DFT results

Compound, Space group, Case, Functional, Remark, net spin moment [μB per atom]
CoNi2, -, "(0001) surface slab, about 12 Å thick ({111} on the underlying cubic axes)", PBEsol+SOC, -, 1.01
Ta2CrFe3, R-3m, -, mBEEF, doubtful, 0.46
PuIn, P4/mmm, "(101) facet, 10.5 Å film", DFT-LDA, -, 2.85
manganese tetraboride (MnB4), Pnnm, "(010) facet, 13.3 Å film", mBEEF, -, 0.20
Fe5Ni7, C2/m, -, HSE, "doubtful: the cells may be in different spin or electronic states, so their differences needn't come from the stated change", 1.68
SrCoNiP2, I-4m2, "(100) surface, 5.7 Å film", HSE, -, 0.17
RuRhCo, I4mm, "(110) facet, 9.3 Å film", HISS, "doubtful: the cells may be in different spin or electronic states, so their differences needn't come from the stated change", 1.85
Fe2AgS3, -, "(001) surface slab, about 11 Å thick, with Se for the outermost S", GGA-PBEsol, doubtful, 0.35